Simulation summary

## BaMg3Rh2 [P6/mmm]
HSE results
frequency of the lowest Γ-point optical mode (negative values denote imaginary frequencies): 62.32 cm^-1

## AgCl6CsFrGa [F-43m]
PBEsol+SOC results
conduction-band effective mass: 0.25 m_0

## CsLuSeTe [R3m]
r2SCAN+D3(BJ)-ATM+SOC results
conduction-band effective mass: 0.43 m_0

## BaGa2Pd2Y [P-3m1]
rev-vdW-DF2 results
N(E) within ~0.2 eV of EF: 0.726 states/eV per atom

## Na2Rb2STe [P4mm]
PET-OMat-S (machine-learned potential) results
V/N: 33.5 Å3/atom

## PtS10Sn2Zr2 [P-3m1]
r2SCAN+D3(BJ) results
remark: doubtful: two programs disagree under rVV10
orientationally averaged effective hole mass (harmonic average): 1.871 m_0

## V3GaO8 [Cm], -1.2% uniaxial strain along [010]
r2SCAN+D3(BJ) results
largest single-site spin moment (m_max): 0.759 Bohr magnetons
ΔE vs. the undeformed cell: 1.220 meV/atom
uniaxial normal stress (compression negative): -2.952 GPa

## ordered Zn0.5Hg0.5S [I-42d]
r²SCAN results
conduction-band effective mass: 0.11 m_0